First-principles data

Compound  Symmetry  Case  Method  Remark  Result
RbPbIO<sub>6</sub>  P6<sub>3</sub>22, no. 182  -  DFT-r2SCAN  signs depend on the cell's orientation  piezoelectric charge coefficient d14 -0.2 pC/N
calcium dichloride  P4<sub>2</sub>/mnm, no. 136  positive charge carriers (holes)  r2SCAN + spin-orbit coupling  -  600 K Seebeck coefficient when doped to 1e+18 carriers per cubic centimeter 693 μV K⁻¹; 600 K Seebeck coefficient when doped to 1e+19 carriers per cubic centimeter 495 μV K⁻¹; 600 K Seebeck coefficient when doped to 1e+20 carriers per cubic centimeter 301 μV K⁻¹; 600 K Seebeck coefficient when doped to 1e+21 carriers per cubic centimeter 139 μV K⁻¹
Ag<sub>3</sub>BiSe<sub>4</sub>  I-42m, no. 121  -  PBEsol + spin-orbit coupling  -  temperature coefficient of resistivity at 300 K 0.34 % per K; electrical resistivity at 77 K 28 uOhm cm; ρ<sub>wire</sub> (8 nm, 300 K, best of three axes) 140 uOhm cm; current-weighted electron mean free path at 300 K 2.7 nm; Drude lifetime τ<sub>D</sub> at T = 300 K 7.1 fs; κ<sub>e</sub> (Wiedemann–Franz, 300 K) 5.9 W m⁻¹ K⁻¹
LaSi<sub>3</sub>N<sub>5</sub>  P2<sub>1</sub>2<sub>1</sub>2<sub>1</sub>, no. 19  -  DFT-r2SCAN  signs depend on the cell's orientation  r41 (electronic contribution) 0.48 pm/V; r52 (electronic contribution) 0.47 pm/V; r63 (electronic contribution) 0.47 pm/V
BaTi<sub>2</sub>(P<sub>2</sub>O<sub>7</sub>)<sub>2</sub>  C2/c, no. 15  -  r2SCAN+U  -  E<sub>hull</sub> 8 meV per atom; crystal density 3.53 g/cm^3
Mg<sub>3</sub>CdTe<sub>4</sub>  P-43m, no. 215  conduction electrons  HSE06 + spin-orbit coupling  -  300 K Seebeck coefficient when doped to 1e+18 carriers per cubic centimeter -272 μV K⁻¹; 300 K Seebeck coefficient when doped to 1e+19 carriers per cubic centimeter -106 μV K⁻¹; 300 K Seebeck coefficient when doped to 1e+20 carriers per cubic centimeter -40 μV K⁻¹
AgFeF<sub>5</sub>  C2/c, no. 15  -  r2SCAN+U and HSE06  -  static k value 7.3
W<sub>7</sub>MoSe<sub>16</sub>  P-6m2, no. 187  conduction electrons  r2SCAN + spin-orbit coupling  The undoped crystal's own electrons and holes change the coefficient by 10 μV/K or more up to 10¹⁸ per cm³ at 900 K, and the second set's often at heavier doping and lower temperature too. Those values hang on the gap, and on giving electrons and holes the same relaxation time. r2SCAN usually makes a gap too narrow. HSE06 gives these bands a gap of 1.40 eV  300 K Seebeck coefficient when doped to 1e+18 carriers per cubic centimeter -569 μV K⁻¹; 300 K Seebeck coefficient when doped to 1e+19 carriers per cubic centimeter -372 μV K⁻¹; 300 K Seebeck coefficient when doped to 1e+20 carriers per cubic centimeter -187 μV K⁻¹; 300 K Seebeck coefficient when doped to 1e+21 carriers per cubic centimeter -61 μV K⁻¹